First-principles data

Task: estimate the ωB97X-D3(BJ) result for the homogeneous gas reaction in which CoH(PF$_3$)$_3$ oxidatively adds Si$_2$H$_6$ to afford CoH(SiH$_3$)$_2$(PF$_3$)$_3$.
Answer: Hirshfeld charge on the Co in the first reactant -0.18 e, Si-Si distance (reacting bond in the second reactant) 2.33 Å, Si-Si Mayer bond order (reacting bond in the second reactant) 0.95 and Hirshfeld charge on the Si at the reaction site in the second reactant 0.2 e